Simulation summary

Task: estimate the DFT-r2SCAN result for V2PtGa (P4/mmm).
Answer: volume 13.9 Å3/atom

Task: estimate the PET-MAD-S 1.6 (machine-learned potential) result for Ag4Al (Immm).
Answer: polycrystalline shear modulus in the Voigt-Reuss-Hill approximation 19.46 GPa, E_VRH 54.21 GPa, ν (Hill average) 0.393, longitudinal acoustic velocity (polycrystalline average) 3.496 km s⁻¹, transverse wave speed cT in a polycrystalline solid 1.469 km s⁻¹ and elastic Debye temperature θD 192.8 K

Q: What does DFT-PBEsol give for MgCdTe2 (R3m) (-3% uniaxial strain along [0001], other dimensions held)?
A: The E_strained − E_unstrained is 6.012 meV/atom and the longitudinal stress in uniaxial tension (+) or compression (−) is -1.862 GPa.

Task: estimate the DFT-PBEsol result for HgAlTlSnBr4 (Cm) (remark: doubtful: the cell and its end members may not have kept one structure).
Answer: enthalpy of mixing ΔH_mix from the C2/m end members HgTl2SnBr4 and HgAl2SnBr4 -1.922 meV/atom

Task: estimate the SOGGA result for ordered Cd0.2Hg0.8Se0.6Te0.4 (Imm2) (+1.6% biaxial strain in the (001) plane, other dimensions held).
Answer: E_strained − E_unstrained 4.691 meV/atom and direction-averaged in-plane stress σip (positive for tension) 1.539 GPa

Q: What does DFT-r2SCAN give for BaCaAuAs (F-43m)?
A: The lowest zone-center optical phonon frequency (negative if imaginary) is 62.52 cm^-1 and the mean phonon thermal conductivity κph at a temperature of 300 K is 0.628 W/m-K.

Task: estimate the r2SCAN+D3(BJ) result for La2InSbTe6 (Cm).
Answer: lowest zone-center optical phonon frequency (negative if imaginary) -28.86 cm^-1

Q: What does AM05 give for GaAl4N2As3 (I-4m2)?
A: The volume is 16.8 Å3/atom.

Task: estimate the DFT (LDA) result for CsAgLi2Sn2S4 (Cm) (remark: doubtful: it includes the strain energy of another functional's geometry).
Answer: formation energy -0.73 eV/atom

Q: What does DFT-PBEsol give for LaAgZnGa2 (I-4m2) (remark: without LO-TO splitting)?
A: The ω_max(Γ) is 224 cm^-1.

Task: estimate the DFT-r2SCAN result for ZrCo2Al (I4/mmm).
Answer: cell length a 4.275 Å, unit-cell parameter c 6.040 Å, calculated density 7.101 g/cc, average distance from each atom to its closest neighbor 2.617 Å and mean bond length at the Al site for 8-fold coordination 2.617 Å

Task: estimate the DFT-PBEsol result for BaRhGe3 (Fmm2).
Answer: volume 20.6 Å3/atom